Calculated properties

Crystal & Symmetry & System & Method & IP [eV] \\
\hline
Re3Te2Se2Br & P-1 & sheet, 1 layer & PBE+D3(BJ) & 5.75 \\